Calculated properties

trigonal InBP2 in #156 by r2SCAN+D3(BJ) → density of states within about 0.4 eV of the Fermi energy 0.078 states/eV per atom
trigonal ordered Hg0.5Zn0.5S in #156, (11-20) surface, film 5.9 angstroms in thickness by DFT-PBEsol → electron affinity χ 4.16 eV